(101) surface of α-cristobalite SiO₂ bearing 2.4 trimethylsiloxy and 2.4 OH groups per square nanometer, C atom (in C3H6O; bonded to O and 2 C, and to C of the surface) of reacted acetone (turned into C4H9O (with CH3 from the slab, on Si)), coverage 0.61 per nm² | HSE06 ΔSCF on r²SCAN+rVV10 geometries (remark: its lab check passed, but had no case like this; one of several forms of this termination; other products may be lower) | C 1s XPS binding energy referred to the vacuum level of the surface before adsorption and calibrated to a single measured peak: 291.27 eV